DFT results

Q: What does r²SCAN give for LuNiSiN [P4/nmm]?
A: The bulk modulus is 170 GPa.

Task: estimate the rVV10 result for LiRuSb2O6 [R3].
Answer: density of states N(E) averaged over approximately EF ± 0.2 eV 0.512 states/eV per atom

Task: estimate the r²SCAN result for ordered Ba0.75Ca0.25Se [Pm-3m].
Answer: directional harmonic mean hole mass ⟨1/mh*⟩⁻¹ 0.499 m0 and E_mix (ref. BaSe and CaSe, both Fm-3m) 74.11 meV per atom

Q: What does r²SCAN give for alpha-SnS [Pnma]?
A: The maximum first-shell Sn–neighbour separation r_max is 2.641 Å.

Q: What does HSE06+BSE give for zinc-blende MgSe [F-43m] (+2.4% biaxial strain in the (001) plane, other dimensions held)?
A: The n(589 nm) with excitonic effects is 2.466.
In the lab, unstrained MgSe (phase not stated) shows a refractive index of 2.42 (at 589 nm).

Task: estimate the HSE06 result for GaAl3P2Bi2 [R3m].
Answer: calculated band gap Eg 0.00 eV

Task: estimate the optB86b-vdW result for Pt2RhAl [P4/mmm].
Answer: calculated band gap Eg 0.00 eV

Q: What does SevenNet-0 (machine-learned potential) give for Ca4TeSF4 [C2/m]?
A: The minimum optical phonon frequency ω_min at the Γ point (imaginary modes negative) is 54.90 cm⁻¹.

Q: What does SevenNet-l3i5 (machine-learned potential) give for LiLaYC3O9F [P3m1]?
A: The Voigt–Reuss–Hill shear modulus is 34.83 GPa, the modulus of elasticity (Hill average) is 92.78 GPa, the maximum zone-centre vibrational frequency of the computational cell is 1465 cm⁻¹, the Poisson's ratio from the Hill-averaged bulk and shear moduli is 0.332, the speed of sound (longitudinal, polycrystalline) is 5.937 km/s and the speed of sound (shear waves, polycrystal) is 2.978 km/s.

Task: estimate the GGA-PBEsol result for T′-phase La2CuO4 (biaxial ε∥ = +2%, (110) plane).
Answer: minimum optical phonon frequency ω_min at the Γ point (imaginary modes negative) 109.6 cm⁻¹

Q: What does vdW-DF2 give for Ag2HfCl6 [P-31m]?
A: The single-crystal elastic constant C44 is 2.07 GPa and the Poisson's ratio from the Hill-averaged bulk and shear moduli is 0.373.

Task: estimate the vdW-DF-cx+U result for CdAgBi [P6_3mc].
Answer: volume per atom 25.0 Å^3/atom

Task: estimate the GGA-PBEsol result for Ba2ZrTiN4 [P4mm] (biaxial ε∥ = -1.2%, (001) plane) (remark: without LO-TO splitting).
Answer: ω_max(Γ) 762 cm⁻¹

Q: What does GGA-PBEsol give for B7AlN8 [P3m1] (remark: without LO-TO splitting)?
A: The ω_max(Γ) is 1255 cm⁻¹.

Q: What does rev-vdW-DF2 give for SrHgSi [P6_3/mmc]?
A: The volume per atom is 26.3 Å^3/atom.

Q: What does r²SCAN give for ordered Ge0.2Si0.8 [C2/m]?
A: The minimum optical phonon frequency ω_min at the Γ point (imaginary modes negative) is 100.9 cm⁻¹, the average lattice thermal conductivity at 300 K is 57.81 W/mK and the Tr(κL)/3 at 300 K with zero isotopic mass variance is 64.39 W/mK.
As measured, Ge0.2Si0.8 (alloy, Fd-3m) has a thermal conductivity of 9 W/(m K) (298 K, bulk alloy, approximate).

Q: What does HISS+SOC give for SrPbHgO2ICl [Cm]?
A: The volume per atom is 24.8 Å^3/atom.

Q: What does MACE-MPA-0 (machine-learned potential) give for Ag3AsS2Te2 [C2] (remark: without LO-TO splitting)?
A: The ω_max(Γ) is 313 cm⁻¹.

Q: What does PET-MAD-S 1.6 (machine-learned potential) give for Nb4AuZnC2 [P-6m2]?
A: The minimum optical phonon frequency ω_min at the Γ point (imaginary modes negative) is 58.29 cm⁻¹.

Task: estimate the GGA-PBEsol result for Rb2In2PbSn [P4mm] (+3.6% shear strain between [001] and [110]).
Answer: minimum optical phonon frequency ω_min at the Γ point (imaginary modes negative) 32.38 cm⁻¹

Q: What does GGA-PBEsol give for YSc2InN4 [P4/mmm]?
A: The bulk modulus is 189 GPa.

Task: estimate the WC result for LaCu2GeSi [I4mm].
Answer: volume per atom 17.1 Å^3/atom

Task: estimate the HSE06 result for CdSiP2 chalcopyrite ([100] axis strained uniaxially by +1.5%).
Answer: c-axis lattice parameter 10.41 Å, density 3.937 g/cm^3, average nearest-neighbor distance 2.336 Å, shortest Si–neighbor distance in the first coordination shell 2.255 Å, maximum first-shell Si–neighbour separation r_max 2.260 Å and mean transverse normal strain -0.505 %
Experimentally, unstrained CdSiP2 (chalcopyrite, I-42d) has a density of 4 g/cm³. Experimentally, unstrained CdSiP2 (tetragonal, I-42d) has a = 5.678, c = 10.423 Å.

Task: estimate the r²SCAN result for ordered Ga0.25Al0.75N [Amm2] (biaxial ε∥ = -1.5%, (001) plane) (remark: without LO-TO splitting).
Answer: ω_max(Γ) 754 cm⁻¹

Q: What does GGA-PBEsol give for BeZnTe2 [Cm]?
A: The volume per atom is 24.8 Å^3/atom.

Task: estimate the HSE06 result for SrCa3Au2Sb2 [P-4m2].
Answer: maximum zone-centre vibrational frequency of the computational cell 212.4 cm⁻¹ and E_mix (ref. Sr2AuSb and Ca2AuSb, both Fm-3m) 7.987 meV per atom

Q: What does GGA-PBEsol give for ScInAl2N4 [P-4m2] (-2.4% biaxial strain in the (100) plane)?
A: The minimum optical phonon frequency ω_min at the Γ point (imaginary modes negative) is 111.5 cm⁻¹, the average lattice thermal conductivity at 300 K is 58.62 W/mK, the in-plane (⊥ c) lattice thermal conductivity at 300 K is 76.69 W/mK, the κph ∥ c at 300 K is 22.47 W/mK and the Tr(κL)/3 at 300 K with zero isotopic mass variance is 58.83 W/mK.

Task: estimate the rVV10 result for WTi3SSe7 [P3m1].
Answer: formation energy from the elements -0.86 eV per atom

Task: estimate the HSE06 result for ε-TaN [P-62m] (biaxial ε∥ = -0.8%, (0001) plane).
Answer: calculated band gap Eg 0.00 eV
In the lab, unstrained TaN (ε, hexagonal, P-62m) shows a band gap of 0 eV (a metal, no gap).

Q: What does GGA-PBEsol give for LiZn2GaSe4 [I-42m]?
A: The θD^el is 256.6 K.

Task: estimate the GGA-PBEsol result for FePd3 [I4/mmm].
Answer: speed of sound (longitudinal, polycrystalline) 5.165 km/s, speed of sound (shear waves, polycrystal) 2.566 km/s and θD^el 355.7 K

Q: What does HSE06+BSE give for Mg5ZnO6 [P-6m2] (biaxial ε∥ = -1%, (11-20) plane)?
A: The ground-state direct-exciton binding energy is 0.796 eV, the energy of the lowest optically active exciton is 3.835 eV and the n(589 nm) with excitonic effects is 1.767.